First-principles data

Task: estimate the PBEsol result for the (110) Mn3Pt2Ni5 surface (#47) (film thickness 4.2 Å).
Answer: WF 5.0 eV

Task: estimate the TASK result for a thin (001)-oriented layer of Y5GeTe4 (ca. 9 Å thick, outermost yttrium exchanged for lutetium).
Answer: WF 2.3 eV

Task: estimate the SOGGA result for the (101) YV2Al4 surface (#139) (film thickness 8.2 Å).
Answer: WF 4.5 eV

Task: estimate the HISS result for the (100) surface of La5NS4 (R-3m) (13.6 Å film).
Answer: WF 3.5 eV

Q: What does PBEsol give for the (010) Ca2AgCu2 surface (#15) (film thickness 5.6 Å)?
A: The WF is 3.1 eV.

Task: estimate the HSE06 result for the (100) surface of Ag2CuInS4 (I-4) (11.2 Å film).
Answer: WF 5.8 eV

Task: estimate the HSE06 result for the (10-10) surface of Y3IrNi2Al3 (P-62m) (6.0 Å film).
Answer: WF 2.8 eV

Q: What does r2SCAN+rVV10 give for the (100) Hf2WGa2 surface (#127) (film thickness 13.8 Å)?
A: The WF is 4.2 eV.

Q: What does HSE06 give for the (11-20) BaMgCu2 surface (#166) (film thickness 9.0 Å)?
A: The WF is 2.8 eV.

Task: estimate the MS-PBEl result for the (100) OsTe2 surface (#58) (film thickness 5.3 Å).
Answer: WF 4.6 eV

Q: What does vdW-DF3-opt2 give for the (110) ZrW4Mo5 surface (#123) (film thickness 4.5 Å)?
A: The WF is 4.6 eV.

Task: estimate the HSE06 result for the (110) CoNiAs surface (#216) (film thickness 7.6 Å).
Answer: WF 4.8 eV

Task: estimate the r²SCAN result for the (101) CeRuAsO surface (#129) (film thickness 7.2 Å) (remark: doubtful: the cell isn't fully relaxed).
Answer: WF 3.0 eV

Q: What does PBEsol give for a thin (110)-oriented layer of AuCu2Zn (t_film ≈ 9 Å, surface ∥ parent {101}_tet, Hg replacing the outermost Au) (remark: doubtful)?
A: The WF is 4.7 eV.

Task: estimate the TM result for the (100) Yb3Co surface (#62) (film thickness 14.3 Å).
Answer: WF 2.9 eV

Task: estimate the r2SCAN+D3(BJ)-ATM result for the (100) MgZrRh surface (#129) (film thickness 13.0 Å).
Answer: WF 3.9 eV